According to PBE0-D3(BJ)//ωB97X-D3(BJ) (ωB97X-V for some structures), the product complex for the gas-phase ligand-exchange reaction Co(CH$_2$CHCH$_2$)(CO)$_3$ + SiCl$_4$ → CoCl(CO)$_3$ + SiCl$_3$CH$_2$CHCH$_2$ (singlet state) (remark: not checked against measurements) has a relative enthalpy at 298 K (vs. separated reactants) of 1.7 kJ/mol.
According to r2SCAN+rVV10, a C atom (in C8H13Pt; bonded to 3 H and C) of the adsorbed product of the step Pt(MeCp)Me3 → Pt(MeCp)Me2* + Me* on clean Cu(111) surface (adsorbate coverage of 1.14 per nm²) (remark: the product may have lower forms) has a d_C-H of 1.09 Å, a C–C bond length of 1.49 Å and a perpendicular height above the outermost heavy atom of the adsorbate-free substrate of 4.2 Å.